Simulation summary

Task: estimate the DFT-HSE06 result for La2BaGe2S8 in Cc, no. 9.
Answer: high-frequency dielectric constant 5.00, index of refraction 2.24, n_max − n_min 0.060, optical reflectivity at photon energies below Eg 0.146 and electronic polarizability 45.7 Å³ per formula unit